Simulation summary

Q: What does r2SCAN+rVV10 give for trisilylamine adsorbed on bare bixbyite Y2O3(111) (coverage 0.52 per nm², intact) (remark: at best metastable, as a reacted form is lower in r2SCAN+rVV10)?
A: The min. d(Si–Y), adsorbate Si to surface Y is 3.35 angstrom, the min. d(H–Y), adsorbate H to surface Y is 2.25 angstrom, the min. d(Si–O), adsorbate Si to surface O is 1.69 angstrom, the largest Δd(Si-H) on adsorption is 0.212 angstrom and the largest Δd(Si-N) on adsorption is 0.111 angstrom.